Computed values

With optB88-vdW on rev-vdW-DF2 geometries, we obtain for an ordered monolayer of the carboxylic acid C7H5F9O2 (R-COOH → RCOO* + H*, R = 1H,1H,2H,2H-perfluorohexyl, H* on a surface anion) on bare GaN(10-10) (2.03 molecules per nm², 1 per cell) (remark: this kind of calculation missed its lab check; such changes were mostly too negative) a change in work function on coating (the step in the vacuum level, with no band bending) of -0.08 eV.

Calculations on an ordered monolayer of the phosphonic acid C4H11O3P (R-PO(OH)2 → RPO3H* + H*, R = butyl, H* on a surface anion) on bare rutile GeO2(110) (4.2 molecules per nm², 3 per cell) with BEEF-vdW on rev-vdW-DF2 geometries (remark: this kind of calculation missed its lab check; sensitive to the slab's thickness; such changes were mostly too negative; not every molecule is bonded to the surface; protons moved, so the layer isn't quite the equation's product) yield a change in work function on coating (the step in the vacuum level, with no band bending) of -2.61 eV.

Calculations on an ordered monolayer of the amine C6H7N (R-NH2 → RNH2*, R = phenyl) on bare (110)-oriented copper surface (3.19 molecules per nm², 2 per cell) with BEEF-vdW on rev-vdW-DF2 geometries (remark: this kind of calculation missed its lab check; such changes were mostly too negative; a thicker slab binds a little more weakly) yield a change in work function on coating of -1.46 eV.

With rev-vdW-DF2, we obtain for an ordered monolayer of the carboxylic acid C7H6O2 (R-COOH → RCOO* + H*, R = phenyl, H* on a surface anion) on clean AlN(10-10) (2.59 molecules per nm², 2 per cell) (remark: this kind of calculation missed its lab check; such changes were mostly too negative) a change in work function on coating (the step in the vacuum level, with no band bending) of -1.62 eV.

Calculations on an ordered monolayer of the phosphonic acid C6H7O3P (R-PO(OH)2 → RPO3H* + ½ H2, R = phenyl) on bare Rh(111) (4.02 molecules per nm², 2 per cell) with BEEF-vdW on rev-vdW-DF2 geometries (remark: this kind of calculation missed its lab check; such changes were mostly too negative) yield a change in work function on coating of -1.50 eV.

Calculations on an ordered monolayer of the thiol C12H26S (R-SH → RS* + ½ H2, R = dodecyl) on bare Al(111) (4.84 molecules per nm², 1 per cell) with BEEF-vdW on rev-vdW-DF2 geometries (remark: this kind of calculation missed its lab check; such changes were mostly too negative; a thicker slab binds a little more weakly) yield a change in work function on coating of -0.77 eV.

Calculations on an ordered monolayer of the amine C8H19N (R-NH2 → RNH2*, R = octyl) on bare Pt(111) (5 molecules per nm², 1 per cell) with r2SCAN+rVV10 on rev-vdW-DF2 geometries (remark: this kind of calculation missed its lab check; such changes were mostly too negative) yield a change in work function on coating of -3.77 eV.

With optB88-vdW on rev-vdW-DF2 geometries, we obtain for an ordered monolayer of the amine C4H11N (R-NH2 → RNH2*, R = butyl) on adsorbate-free θ-phase TaN(0001) with Ta as the top layer (4.48 molecules per nm², 1 per cell) (remark: this kind of calculation missed its lab check; such changes were mostly too negative; noisy by about 0.05 eV) a change in work function on coating of -2.80 eV.

Calculations on an ordered monolayer of the thiol C11H22S (R-SH → RS* + H*, R = undec-10-enyl, H* on a surface anion) on bare TiO2(110) in the rutile structure (3.49 molecules per nm², 2 per cell) with rev-vdW-DF2 (remark: this kind of calculation missed its lab check; sensitive to the slab's thickness; such changes were mostly too negative; protons moved, so the layer isn't quite the equation's product) yield a change in work function on coating (the step in the vacuum level, with no band bending) of -1.02 eV.

Calculations on an ordered monolayer of the phosphonic acid C12H24F3O3P (R-PO(OH)2 → RPO3H* + ½ H2, R = 12,12,12-trifluorododecyl) on bare (111)-oriented gold surface (4.58 molecules per nm², 1 per cell) with rev-vdW-DF2 (remark: this kind of calculation missed its lab check; such changes were mostly too negative; without the herringbone reconstruction) yield a change in work function on coating of 0.30 eV.

With r2SCAN+rVV10 on rev-vdW-DF2 geometries, we obtain for an ordered monolayer of the phosphonic acid C8H19O3P (R-PO(OH)2 → RPO3H* + ½ H2, R = octyl) on bare (111)-oriented palladium surface (5.09 molecules per nm², 1 per cell) (remark: this kind of calculation missed its lab check; r2SCAN+rVV10's magnetism here may be an artefact; such changes were mostly too negative) a change in work function on coating of -1.53 eV.

Calculations on an ordered monolayer of the sulfonic acid C4H10O3S (R-SO3H → RSO3* + H*, R = butyl, H* on a surface anion) on bare SnO2(110) in the rutile structure (3.11 molecules per nm², 2 per cell) with r2SCAN+rVV10 on rev-vdW-DF2 geometries (remark: this kind of calculation missed its lab check; sensitive to the slab's thickness; such changes were mostly too negative) yield a change in work function on coating (the step in the vacuum level, with no band bending) of -1.50 eV.